| compound | space group | method | theoretical bandgap [eV] |
|---|---|---|---|
| LiGe2SbTe4 | Cmmm | HSE06 | 0.5 |
| Ni3CdBiS2 | R-3m | PBEsol | 0.0 |